First-principles data

Within r²SCAN, cleavage through a sheet of O on Si sites in the (001) plane of MoSi2 (I4/mmm) (C11b structure, 2.44 O per nm² or 1 per 4 primitive cells of the plane, neutral cell, cut between atomic planes 1.33 Å apart, with Si outermost on both sides) (remark: not checked against measurements) is found to have a change in relaxed ideal work of fracture per O atom (energy at the new surface minus that in the bulk, negative if embrittling) of -4.67 eV, a change in relaxed work of separation ΔW_sep/W_sep,0 relative to the pure crystal of -37.0 % and a relaxed cleavage energy (sum over both faces) of 3.10 J/m².